Computed values

C at the Σ9 symmetric tilt GB in bcc Mo with boundary plane (114) and tilt axis [1-10], interstitial impurity, 4.75 impurity atoms per nm² by r2SCAN + Landauer transport (remark: this method missed its lab check on pure metals' clean boundaries) → specific resistance added to the clean boundary's 0.237 fΩ m², specific resistance 1.13 fΩ m², mean electron reflection probability 58.1 %, Landauer conductance per area 0.5151 ×10¹⁵ S/m²